First-principles data

## iridium (Fm-3m), F interstitial (F$_{i}$), lowest-energy site, F coordinated by 4 Ir, relative to gas-phase F$_2$
r²SCAN results
remark: not checked against measurements
solution energy E$_{sol}$ excluding zero-point energy: 4.06 eV
heat of solution with zero-point correction: 4.12 eV

## non-crystalline In-Ga oxide of metal composition In:Ga = 1:1, nearest metal to an H on metal at interstitial H (charge -1)
r2SCAN ΔSCF results
remark: not checked against measurements; a learned potential made the glass; without the cell's charged background, about 0.2 eV higher per unit of positive charge; some sites include a lasting rearrangement of the glass; most sites probably have a lower form
Ga 2p binding energy minus its mean value in the defect-free film (averaged over 10 Ga sites): -0.31 eV
lowest Ga 2p binding energy shift among 10 Ga sites with respect to the Ga average in the defect-free film: -0.63 eV
Ga 2p chemical shift with respect to the average Ga 2p binding energy in the defect-free film, highest of 10 sites where that atom is gallium: -0.08 eV
ΔBE(Ga 2p) vs. the defect-free film's Ga mean, avg. of the 4 sites bonded to 3 O + 1 H: -0.21 eV
ΔBE(Ga 2p) vs. the defect-free film's Ga mean, avg. of the 5 sites bonded to 4 O + 1 H: -0.37 eV
In 3d binding energy minus its mean value in the defect-free film (averaged over 6 In sites): -0.24 eV

## amorphous oxide with a metal composition of In:Ga:Zn = 1:3:2, O atom (bonded to 3 Ga; 2.46 Å from the defect) at interstitial H (charge +1; as a hydroxyl; nearest metals Ga at 2.4 Å, Zn at 2.5 Å, Ga at 2.9 Å, In at 3.0 Å and In at 3.0 Å)
r²SCAN results
remark: not checked against measurements; a learned potential made the glass; without the cell's charged background, about 0.2 eV higher per unit of positive charge; with the core hole its sign may differ
initial-state chemical shift of the O 1s binding energy from its mean in the defect-free film: 0.02 eV
O 1s binding energy shift without final-state effects, relative to the same atom in the absence of the defect: 0.04 eV

## low-density a-InGaZnO$_4$ model with ρ = 4.75 g·cm⁻³, O atom (bonded to 2 Ga and 1 Zn; 3.37 Å from the defect) at an O vacancy holding one H (charge -1; as H on metal; the missing O was bonded to 3 In; nearest metals In at 2.0 Å, In at 2.2 Å, In at 2.3 Å, Ga at 3.2 Å and Zn at 3.6 Å)
r²SCAN results
remark: not checked against measurements; a learned potential made the glass; it may ionize in a larger cell; metals trap two of the electrons, and in HSE06 such forms are almost never as stable as charge +1; without the cell's charged background, about 0.2 eV higher per unit of positive charge; with the core hole its sign may differ
initial-state chemical shift of the O 1s binding energy from its mean in the defect-free film: 0.20 eV
O 1s binding energy shift without final-state effects, relative to the same atom in the absence of the defect: -0.03 eV

## bare monoclinic HfO2(-111), C atom (bonded to 3 C and Ru; one of 2 alike) of intact adsorbed Ru(EtCp)2, coverage 0.76 per nm²
r2SCAN on r2SCAN+rVV10 geometries results
ground-state q$_{Bader}$(C): -0.07 e
Bader atomic charge q(C) in the core-hole final state, hole charge counted: -1.17 e
Bader electron gain ΔN of the adsorbate in response to core ionization (overestimates the transferred charge): 0.09

## Mo deposition via MoCl$_5$(g) + 5/4 Si$_2$H$_6$(g) → Mo(s) + 5/2 SiCl$_2$(g) + 15/4 H$_2$(g)
RPBE//rev-vdW-DF2 results
remark: this method missed its lab check, putting depositions too far uphill
ΔE$_{elec}$ of reaction: 0.13 eV
Gibbs reaction energy at 200 °C, all gases at 1 bar each: -2.52 eV
Gibbs reaction energy at 300 °C, all gases at 1 bar each: -3.01 eV
Gibbs reaction energy at 400 °C, all gases at 1 bar each: -3.51 eV

## wurtzite CdSe (P63mc), Sb on Se's site, with the pure elements as reservoirs
r2SCAN+rVV10 with HSE06 band edges + a polaron self-interaction correction results
remark: not checked against measurements
formation energy with the Fermi level at midgap: 2.48 eV
favoured charge state with the Fermi energy at the middle of the band gap: 0.00 e

## dissociation of adsorbed Al(CH$_3$CH(CH$_2$)CH$_3$)F$_2$ into adsorbed Al(CH$_3$CH(CH$_2$)CH$_3$)F and F on Al/Ir-terminated IrAl(110)
harmonic transition-state theory on r2SCAN+rVV10//rev-vdW-DF2 results
remark: the same calculation in rev-vdW-DF2 missed its lab check on barriers
log10 of the rate constant of the forward reaction in s⁻¹ at 200 °C: 4.1
log10 of the rate constant of the forward reaction in s⁻¹ at 300 °C: 5.7
log10 of the rate constant of the forward reaction in s⁻¹ at 400 °C: 6.8
log10 of the reverse reaction rate per site in s⁻¹ at unit coverages and 300 °C: 11.8
log10 of the reactive sticking coefficient at 300 °C: 0.0

## diamond cubic silicon (Fd-3m), Cr interstitial (Cr$_{i}$), charge +1, spin 5/2, about Td symmetry, nucleus: Si with 4 Si at 2.35 to 2.36 Å, 5.95 Å from the atom with the most spin, mean of 12 alike
DD-PBE0 on HSE06 geometries results
remark: the isotropic part lacks core polarization
Si-29 contact hyperfine constant: -1.45 MHz
anisotropic ²⁹Si hyperfine constant b (A∥ = a + 2b): -0.17 MHz

## isolated neutral Ar–W diatomic system, lowest-energy electronic solution found, classical scattering integral over the repulsive part of the pair potential, energy as E$_{CM}$
scalar-relativistic PBE0 results
remark: not checked against measurements
momentum transfer cross-section σ$_{mt}$ at a collision energy of 100 eV: 4.30 Å²
momentum transfer cross-section σ$_{mt}$ at a collision energy of 300 eV: 2.63 Å²
momentum transfer cross-section σ$_{mt}$ at a collision energy of 1000 eV: 1.41 Å²
momentum transfer cross-section σ$_{mt}$ at a collision energy of 3000 eV: 0.725 Å²

## amorphous hydrogenated carbon (a-C:H) containing 36 at.% hydrogen (C$_{96}$H$_{54}$ model), one Xe atom
r2SCAN on r2SCAN+rVV10 geometries results
remark: not checked against measurements; the glass is a bond-switching model; in some cells the gas is partly an ion, which semilocal DFT favours
5-cell median of the bottleneck energy on the easiest permeation path through the glass, relative to the permeant in vacuum: 4.68 eV
median E$_a$ for diffusion (highest transition state on the easiest route through the glass vs. the most stable site, n = 5 cells): 4.02 eV

## interstitial H in amorphous In-Ga oxide (In:Ga = 1:2), charge -1, with H bonded to In at 1.81 Å, In at 1.86 Å, and 2.28 Å from the nearest O
r²SCAN results
remark: a learned potential made the glass; this method's wavenumbers just missed their lab check
highest H vibrational frequency in the harmonic approximation: 1658 cm^-1
Bader charge on H: -0.42 e

## CaTiO$_3$ with the perovskite structure, (001) thin film at a biaxial misfit strain of 0%, Pnma symmetry, a ≤ b in pseudocubic notation
PBEsol on r2SCAN+rVV10 geometries results
remark: not checked against measurements
average a-axis dynamical effective charge of oxygen: -3.14 e
average O Born charge Z* parallel to b: -3.14 e
mean O Born charge Z* parallel to the c axis: -3.14 e

## OH-terminated amorphous SiO$_2$ (4.1 OH nm⁻²), reaction O-H* + SiH(NMe2)3 → O-SiH(NMe2)2* + HNMe2 (SiH(NMe2)3 = tris(dimethylamino)silane) at a full inhibitor layer of (dimethylamino)trimethylsilane (bound by SiMe3(NMe2) + H* → SiC3H9* + C2H7N; 2.8 per nm²), 10 Pa gas pressure, 1.45 nm² cell
transition-state theory on rev-vdW-DF2//r2SCAN+rVV10 results
remark: not checked against measurements; a higher saddle may lie on the way; an unconfirmed saddle; one patch of a glass that a learned potential made; the by-product is still bonded; the slab has a lower form; with estimated vibrations
log10 of net reaction events per site per second at 150 °C, disregarding competing reactions: -25.2
log10 of net reaction events per site per second at 250 °C, disregarding competing reactions: -21.1
log10 of net reaction events per site per second at 350 °C, disregarding competing reactions: -18.2

## the reaction Al(Me-amd)(CH3)* → Al(Me-amd)* + CH3* on Rh(111), Me-amd: N,N'-dimethylacetamidinate
rev-vdW-DF2 results
remark: this method missed its lab check; no saddle, as the path falls straight to the products
proposed-path barrier height above the adsorbed initial state: 0.70 eV

## clean (100)-oriented TiN surface, C atom (bonded to 2 O and C) of intact adsorbed EtCOOH, 0.86 nm⁻² coverage
PBEsol ΔSCF on r2SCAN+rVV10 geometries results
remark: its lab check passed, but had no case like this; at best metastable, as a reacted form is lower
C 1s BE (vs. E$_F$, one-point calibration to experiment): 287.63 eV

## one Mo atom on free-standing monolayer 1T-ZrS2 with two S vacancies, one in each face and as close as they can be, at the transition state for passing through
r2SCAN+rVV10 results
vertical distance from the sheet midplane: 0.00 Å
Bader charge on the Mo atom: -0.18 e
distance of closest approach between Mo and S atoms: 2.48 Å
distance of closest approach between Mo and Zr atoms: 2.49 Å
energy required to deform the sheet: 1.39 eV

## the reaction CCN* → CN* + C* on Al/Co-terminated CoAl(110)
harmonic transition-state theory on rev-vdW-DF2 results
remark: this method missed its lab check on barriers
log10 of the rate constant of the forward reaction in s⁻¹ at 200 °C: 0.8
log10 of the rate constant of the forward reaction in s⁻¹ at 300 °C: 2.9
log10 of the rate constant of the forward reaction in s⁻¹ at 400 °C: 4.4
log10 of the reverse reaction rate per site in s⁻¹ at unit coverages and 300 °C: -1.4

## non-crystalline In-Zn oxide of metal composition In:Zn = 1:1, O atom (bonded to 3 In and 1 Zn at 2.03 to 2.23 Å), non-defective cell, melt-quench realization 1
r2SCAN with semicore states results
remark: such values missed their lab check; a learned potential made the glass
nuclear quadrupole coupling constant C_Q of ¹⁷O: 3.17 MHz

## beta-MoNi$_4$, r2SCAN-optimized geometry
PBEsol + Boltzmann transport with a constant mean free path results
remark: not checked against measurements
transverse orbital magnetoresistance Δρ/ρ at Bλ = 100 T nm (averaged over three axes): 1.1 %
transverse orbital magnetoresistance Δρ/ρ at Bλ = 1000 T nm (averaged over three axes): 33 %
orbital Δρ/ρ (B ∥ I, three-axis average, Bℓ = 100 T nm): 0.63 %
orbital Δρ/ρ (B ∥ I, three-axis average, Bℓ = 1000 T nm): 22 %

## OH-terminated amorphous TiO$_2$ (4.1 OH nm⁻²), MoOCl4 adsorbed, 10 Pa gas pressure, 1.46 nm² cell
transition-state theory on r2SCAN+rVV10 results
remark: not checked against measurements; one patch of a glass that a learned potential made
log10(equilibrium coverage) of the molecularly adsorbed species at 250 °C, as a fraction of sites and with reactions neglected: -2.8

## Si(001)-(2×1):H surface, apart from the reacting sites, reaction SiH2Cl2(g) → SiH2Cl* + Cl* (dissociative adsorption) at the two atoms of one dimer (bare Ge and bare Ge), 2.36 nm² simulation cell
rev-vdW-DF2//r2SCAN+rVV10 results
remark: r2SCAN+rVV10 missed its lab check on barriers
E$_a$ from the adsorbed state: 0.38 eV
TS energy vs. separated reactants: -0.01 eV
reverse barrier: 1.43 eV
overall energy barrier (largest rise from any state to a later one): 0.38 eV

## elementary step NH$_2$* → NH* + H* on NH-precovered Ru(0001) (9.8 NH/nm²), periodic surface cell of 1.02 square nanometres
optB88-vdW//rev-vdW-DF2 results
remark: the same calculation in rev-vdW-DF2 missed its lab check on clean surfaces' barriers; the barrier may be too high, as the path starts above the reactants' lowest state
reverse activation barrier from the separately adsorbed products: 1.07 eV
coverage-induced shift of the transition-state energy from its clean-surface value, both relative to the gas phase: 1.27 eV

## free-standing Hf$_{0.5}$Zr$_{0.5}$O$_2$ slab (parent phase: monoclinic P21/c, orientation: (001), cation layers: 6), Hf and Zr on alternating planes, each surface covered with 4 H$_2$O per 27 Å² cell
one-shot HSE06 on r2SCAN+rVV10 orbitals and geometries results
remark: this method missed its lab check; some molecules are loosely bound and turn easily; sensitive to the arrangement of H; the k-mesh can miss a band edge
IE from the bulk valence band edge (higher-E$_{vac}$ face): 7.50 eV
ionization energy from the bulk VBM at the surface with the lower vacuum level: 6.06 eV